| Formula | Space group | System | Functional | Result |
|---|---|---|---|---|
| CuNiO2 | I4122 | +2% biaxial strain in the (100) plane | r²SCAN | volume 10.3 Å³/atom |
| Co6N (cobalt nitride) | No. 162 | - | r²SCAN | net moment 1.59 μB/atom |